DFT (r2SCAN) predicts that LaRhN (space group P42/mmc) (element: H) has a mean binding energy of H in the voids of 0.38 eV per atom, a swelling on filling with H of 0.9 %, a H atoms taken up per formula unit of 0.5, an energy above rivals once filled with H of -13 meV per atom and a volume that each H atom adds of 1.0 Å³.

DFT (r2SCAN) gives hexagonal gadolinium zinc silicide (GdZnSi) (space group P-6m2, no. 187) a mean binding energy of H in the voids of 0.37 eV per atom, a swelling on filling with H of 1.7 %, a H atoms taken up per formula unit of 1, an energy above rivals once filled with H of -27 meV per atom and a mean binding energy of the H that fills it of 0.37 eV.

DFT (r2SCAN) gives cubic intermetallic HoMg (space group Pm-3m, no. 221) (remark: 4f levels left out) a mean binding energy of H in the voids of 0.67 eV per atom, a swelling on filling with H of 12.5 %, a H atoms taken up per formula unit of 4, an energy above rivals once filled with H of 70 meV per atom and a mean binding energy of the H that fills it of 0.67 eV.

DFT (r2SCAN) gives tetragonal intermetallic Sr2Ag2In (space group P4/mbm, no. 127) (element: H) a mean binding energy of H in the voids of 0.24 eV per atom, a swelling on filling with H of 4.9 %, a H atoms taken up per formula unit of 2, an energy above rivals once filled with H of 175 meV per atom and a size of the change of volume for each H atom added of 3.5 Å³.

DFT (r2SCAN) predicts that B2 LuIr (space group Pm-3m, no. 221) (element: H) has a mean binding energy of H in the voids of 0.13 eV per atom, a swelling on filling with H of 32.9 %, an energy above rivals once filled with H of 63 meV per atom, a volume that each H atom adds of 4.1 Å³ and a mean binding energy of the H that fills it of 0.13 eV.

DFT (r2SCAN) predicts that D0a TiCu3 has a mean binding energy of H in the voids of -0.12 eV per atom, a swelling on filling with H of 10.7 %, a H atoms taken up per formula unit of 2, an energy above rivals once filled with H of 246 meV per atom and a mean binding energy of the H that fills it of -0.12 eV.